Calculated properties

monoclinic MgMn3SeTe3 (space group C2) by r²SCAN => longitudinal acoustic velocity (polycrystalline average) 3.653 km s⁻¹, transverse elastic wave velocity in the polycrystal 1.746 km s⁻¹, elastic-constant Debye temperature TD 187.7 K
rhombohedral GaAu2Sb (space group R-3m) by PET-OMAD-S (machine-learned potential) (remark: doubtful: it relaxed to a cell whose proportions differ from the given one's by over 8%) => volume per atom 20 A^3/atom